{"compound": "RhPtPd2Ga2", "system": "(110) film, about 7 Å thick (on the ordered crystal's own axes), with Al for the outermost Ga", "method": "GGA-PBEsol", "electronic density of states near the Fermi level (within about 0.2 eV) [states/eV per atom]": 0.572}
{"compound": "W4MoSi10", "space_group": "C2/m", "method": "HSE06 hybrid DFT", "electronic density of states near the Fermi level (within about 0.4 eV) [states/eV per atom]": 0.061}
{"compound": "HfPtPd2", "space_group": "P4/mmm", "method": "optPBE-vdW", "remark": "doubtful: the average over energy may be far from the value at the Fermi level itself, and can even change the other way", "electronic density of states near the Fermi level (within about 0.4 eV) [states/eV per atom]": 0.414}
{"compound": "ordered PtSe1.5Te0.5", "space_group": "P1", "system": "neutral Pt vacancy (V_Pt) (next to 4 Se and 2 Te), 36-site supercell, all Δμ = 0 relative to the elemental phases", "method": "MACE-MPA-0 (machine-learned potential)", "remark": "doubtful: it includes the strain energy of another functional's geometry", "E_f [eV]": 1.96}